Computed values

We ran rSCAN on InAu3 [Fm-3m] (remark: doubtful: it includes the strain energy of another functional's geometry) and found that its mixing enthalpy (reference states: Au and In, both in space group Im-3m) is -136.5 meV atom⁻¹.